crystal & symmetry & system & theory & mean density of states in a window of roughly ±0.4 eV centred on E$_{F}$ [states/eV per atom] \\
\hline
ordered LaAs$_{0.5}$Sb$_{0.5}$ & R-3m, rhombohedral & $\mathrm{P_{Sb}}$ center, 1/7 substitution & r²SCAN & 0.121 \\
Al1 Ge1 Pt4 Sc2 & Amm2, orthorhombic & $\mathrm{Al_{Pt}}$ (q = 0) center (next to 1 Al, 2 Ge, 4 Pt and 4 Sc), supercell of 24 atoms & HISS & 0.238 \\
Ba3 Ga4 Si2 & C2/m, monoclinic & $\mathrm{Si_{i}}$ (q = 0) center, supercell of 27 atoms & HSE06 & 0.322 \\
Pd7 Te1 & Fm-3m, cubic & $\mathrm{Pd_{Te}}$ (q = 0) center, supercell of 32 atoms & optB86b-vdW & 1.410 \\